Simulation summary

amorphous In-Ga-Zn oxide (In:Ga:Zn = 3:1:2), O atom (bonded to 2 In and 2 Zn at 1.92 to 2.18 Å), defect-free, quenched sample 5 by DFT-r2SCAN (remark: such values missed their lab check; a learned potential made the glass) => ¹⁷O quadrupole coupling constant (C_Q) -0.66 MHz, quadrupolar asymmetry parameter ηQ 0.83
a bilayer of H-MoSTe (S-Mo-Te from the bottom) on WSe2 in AbA CaC stacking, sites lettered from the bottom, anions in capitals, strained to a common lattice by optB86b-vdW (remark: not checked against measurements) => E_VBM − E_vac (top side) -3.795 eV, energy of the conduction band bottom with the top-side vacuum level set to zero -3.472 eV
Zn adatom on a free-standing graphene monolayer with one missing C atom, at the transition state for passing through by r2SCAN+rVV10 => distance from the sheet's mid-plane 0.03 angstrom, Bader effective charge of Zn, positive for electron loss 0.89 e, μ_Zn (Hirshfeld) 0.11 Bohr magnetons, M_tot 0 Bohr magnetons, shortest Zn-C distance 1.74 angstrom, energy cost of deforming the sheet 2.31 eV
hydroxylated m-ZrO2(-111) with 4.5 × 10¹⁴ bridging OH/cm², reaction Ru(chd)(CO)3 → Ru(chd)(CO)2* + CO (Ru(chd)(CO)3 = tricarbonyl(1,3-cyclohexadiene)ruthenium), 1.33 nm² cell, gas at 10 Pa by transition-state theory on rev-vdW-DF2//r2SCAN+rVV10 (remark: this method missed its lab check on sticking probabilities) => log10(r_net / s⁻¹) per site at 150 °C, competing reactions neglected -10.2, log10(r_net / s⁻¹) per site at 250 °C, competing reactions neglected -8.6, log10(r_net / s⁻¹) per site at 350 °C, competing reactions neglected -7.4, log10(r_net / s⁻¹) per site at 450 °C, competing reactions neglected -6.6
iridium(IV) fluoride in Fdd2, orthorhombic by rev-vdW-DF2 (remark: open d shells are described poorly without a U) => shortest F-F interatomic distance 2.727 angstrom, minimum F-Ir distance 1.880 angstrom
free-standing (011) slab of polar orthorhombic (Pca21) HfO2 with 12 cation layers, polar axis c, 1×2 cell, with 1 × (O²⁻ added on the positive face and O²⁻ taken off on the negative face) per 74 Å² cell by r2SCAN+rVV10 (remark: not checked against measurements) => mean Bader charge of the cations in cation layer 7 from the face the polarization points toward 2.66 e, mean Bader charge of the cations in cation layer 8 from the face the polarization points toward 2.66 e, mean Bader charge of the cations in cation layer 9 from the face the polarization points toward 2.66 e, mean Bader charge of the cations in cation layer 10 from the face the polarization points toward 2.65 e, mean Bader charge of the cations in cation layer 11 from the face the polarization points toward 2.65 e, mean Bader charge of the cations in cation layer 12 from the face the polarization points toward 2.59 e
reaction GeCl(NH2)⁺(g) → Ge(NH2)⁺(g) + Cl(g) by ωB97M-V//ωB97X-D3(BJ) (remark: not checked against measurements) => dissociation energy (T = 0 K) 1.44 eV
amorphous Si3N4 with surface densities of 4.3 NH2 and 4.3 NH per nm², reaction BuNH2 → C4H11N* (in which the surface's N-Si bond parts; BuNH2 = butylamine), 1.16 nm² cell, gas at 10 Pa by transition-state theory on rev-vdW-DF2//r2SCAN+rVV10 (remark: this method missed its lab check on sticking probabilities; its edge-sharing tetrahedra may be unusually reactive; one patch of a glass that a learned potential made; other bonds change too; the slab has a lower form) => log10(k_rev/s⁻¹) at 250 °C -1.2